DFT results

Formula & Symmetry & Case & Theory & Remark & Result \\
\hline
bixbyite In2O3 & Ia-3 & Ca on In's site, on the In site with 6 O neighbours at a mean 2.18 Å, net spin 2 μB at charge +1 and 1 μB at charge 0 & HSE06 & the same atoms are lower as another defect; the host itself traps this carrier about as well & transition level above valence band (+1/0) 0.35 eV; transition level below conduction band (+1/0) 2.26 eV \\
Se interstitial defect inside an unsupported 2H-WSe$_2$ monolayer with 4% in-plane biaxial tensile strain & - & - & HSE06 & depends on the cell's size; the same atoms are lower as another defect; such values missed their lab check & transition level above valence band (0/-1) 1.58 eV; transition level below conduction band (0/-1) -0.09 eV; transition level relative to the vacuum level (0/-1) -4.01 eV \\
4H-SiC & - & Cl atom occupying a C lattice site neighboring C on the Si site, h site of C, k site of Si, net magnetization 1 μB in the +2 charge state and 0 μB in the +1 charge state, +2 charge state in a metastable structure & r2SCAN & this method missed its lab check & transition level above valence band (+2/+1) 1.61 eV; transition level below conduction band (+2/+1) 1.00 eV \\
alpha-Al$_2$O$_3$ & R-3c & Hf atom occupying an Al lattice site neighboring a Hf atom occupying an Al lattice site, lowest-energy configuration for each charge state & r2SCAN & the spin is unsure; not checked against measurements & transition level above valence band (0/-1) 6.21 eV; pressure coefficient of the transition level's height above the valence band (0/-1) 13 meV/GPa; pressure coefficient of the transition level's depth below the conduction band (0/-1) 37 meV/GPa \\
an extra Fe atom in amorphous Al2O3 & - & mean over cells' lowest sites & HSE06 on r²SCAN geometries & not checked against measurements; a learned potential made the glass & transition level above valence band (+3/+2) 1.22 eV; transition level above valence band (+2/+1) 4.18 eV; transition level above valence band (+1/-1) 4.60 eV \\
stibnite Sb2S3 & Pnma & interstitial H & r²SCAN+rVV10 with HSE06 band edges & a lower state may be missing & transition level above valence band (+1/-1) 1.28 eV; transition level below conduction band (+1/-1) 0.55 eV \\
GaAl$_7$N$_8$ & Cm & Li atom occupying a Ga lattice site, atomically ordered alloy & HSE06 & a charge may not be stable; the host's gap may be too narrow & transition level above valence band (+3/+1) 0.01 eV; transition level below conduction band (+3/+1) 5.21 eV \\
AlN & - & Na atom occupying an Al lattice site, μ$_{tot}$(q = +2) = 2 μB, μ$_{tot}$(q = +1) = 3 μB & HSE06 & the spin is unsure; may be a broken-symmetry spin state & transition level above valence band (+2/+1) 0.08 eV; transition level below conduction band (+2/+1) 5.51 eV \\
Ta_Hf paired with an adjacent V_S in unsupported monolayer 1T-HfS$_2$ & - & - & r²SCAN+rVV10 & depends on the cell's size; the carrier is lower when delocalised; such values missed their lab check & transition level above valence band (0/-1) 1.88 eV; transition level below conduction band (0/-1) -0.26 eV; transition level relative to the vacuum level (0/-1) -4.83 eV; transition level above valence band (-1/-2) 2.46 eV; transition level below conduction band (-1/-2) -0.83 eV; transition level relative to the vacuum level (-1/-2) -4.25 eV \\
rutile SnO$_2$ & - & Nb atom occupying a Sn lattice site neighboring an In atom occupying a Sn lattice site, lowest-energy configuration for each charge state & HSEsol & not checked against measurements & transition level above valence band (+1/0) 0.16 eV; pressure coefficient of the transition level's height above the valence band (+1/0) -6 meV/GPa; pressure coefficient of the transition level's depth below the conduction band (+1/0) 59 meV/GPa \\
Cl_ad on free-standing ML SnO & - & - & r²SCAN+rVV10+SOC & an unsure charge correction; such values missed their lab check & transition level above valence band (-1/-2) 4.04 eV; transition level below conduction band (-1/-2) -0.63 eV; transition level relative to the vacuum level (-1/-2) -1.82 eV \\
BiSbTe$_3$ & P2/m & Pb atom occupying a Sb lattice site, atomically ordered alloy & HSE06 + a hydrogenic model with r²SCAN's band mass & an unsure finite-size correction; spin-orbit coupling matters here, and is left out; this method missed its lab check & transition level above valence band (0/-1) 0.00 eV; transition level below conduction band (0/-1) 0.63 eV \\
an extra Mo atom in amorphous Zn2SiO4 & - & mean over cells' lowest sites & r²SCAN+rVV10 on r²SCAN geometries & not checked against measurements; a learned potential made the glass & transition level above valence band (+4/+3) 0.81 eV \\
MgZn7Se8 & F-43m & Sn on Zn's site, an ordered alloy, on the 4b site with 4 Se neighbours at a mean 2.47 Å & HSE06 & the host's gap may be too narrow & transition level above valence band (+2/+1) 1.21 eV; transition level below conduction band (+2/+1) 1.29 eV; transition level above valence band (+1/0) 1.56 eV; transition level below conduction band (+1/0) 0.94 eV \\
HfZrO$_4$ & Pc & H interstitial neighboring a C atom occupying an O lattice site, O site, 2 Hf + 2 Zr neighbours at a mean 2.19 Å, net moment 1 μB at charge -2 and 0 μB at charge -3, metastable form at charge -2 & r2SCAN & one charge is never the lowest (negative U); this method missed its lab check & transition level above valence band (-2/-3) 2.24 eV; transition level below conduction band (-2/-3) 2.23 eV \\
an extra W atom in amorphous Ta3N5 & - & mean over cells' lowest sites & PBEsol on r²SCAN geometries & not checked against measurements; a learned potential made the glass; charge or spin leaves the guest in some cells; an electronic state is unsure; this method may prefer other sites; a charge between them is left out, as it didn't stay on the guest & transition level above valence band (+6/+4) 1.01 eV \\
Al7BN8 & Cm & Si on N's site, an ordered alloy, on the 2a site with 1 B + 3 Al neighbours at a mean 1.83 Å & HSE06 & the host's gap may be too narrow; not checked against measurements & transition level above valence band (+3/0) 2.54 eV; transition level below conduction band (+3/0) 2.50 eV; transition level above valence band (0/-1) 3.07 eV; transition level below conduction band (0/-1) 1.98 eV \\
wurtzite CdS & P6$_3$mc & Er atom occupying a Cd lattice site & DD-RSH-CAM + a hydrogenic model with r²SCAN's band mass & this method missed its lab check; 4f levels left out & transition level above valence band (+1/0) 2.78 eV; transition level below conduction band (+1/0) 0.03 eV \\
Cr adatom on free-standing phosphorene & - & - & rev-vdW-DF2 & depends on the cell's size; the same atoms are lower as another defect; such values missed their lab check & transition level above valence band (0/-1) 0.96 eV; transition level below conduction band (0/-1) -0.18 eV; transition level relative to the vacuum level (0/-1) -4.20 eV \\
HfO2 & Pca21 & Si on Hf's site, net spin 1 μB at charge -1 and 0 μB at charge -2 & HSE06 & - & transition level above valence band (-1/-2) 5.06 eV; transition level below conduction band (-1/-2) 1.03 eV \\
excess Rh atom in non-crystalline ZnSnO$_3$ & - & mean of per-cell minimum-energy sites & r²SCAN+rVV10 on r²SCAN geometries & not checked against measurements; a learned potential made the glass; charge or spin leaves the guest in some cells; a charge between them is left out, as it didn't stay on the guest; inside a band & transition level above valence band (+3/-1) 1.40 eV \\
orthorhombic Sb2Se3 & Pnma & interstitial Ti & r²SCAN+rVV10 with HSE06 band edges & a lower state may be missing; less sure for a partly filled d or f shell; a charge may not be stable & transition level above valence band (+4/+3) 0.81 eV; transition level below conduction band (+4/+3) 0.60 eV; transition level above valence band (+3/+2) 1.00 eV; transition level below conduction band (+3/+2) 0.41 eV; transition level above valence band (-1/-2) 1.35 eV; transition level below conduction band (-1/-2) 0.06 eV \\
excess Ni atom in non-crystalline Ta$_3$N$_5$ & - & mean of per-cell minimum-energy sites & r2SCAN & not checked against measurements; a learned potential made the glass; charge or spin leaves the guest in some cells; an electronic state is unsure & transition level above valence band (+1/0) 1.23 eV \\
MgZnSe$_2$ & P-4m2 & Pt atom occupying a Mg lattice site, atomically ordered alloy & r²SCAN+rVV10 with HSE06 band edges & spin-orbit coupling matters here, and is left out; less sure for a partly filled d or f shell; a charge may not be stable; the host's gap may be too narrow & transition level above valence band (+2/+1) 0.06 eV; transition level below conduction band (+2/+1) 2.88 eV \\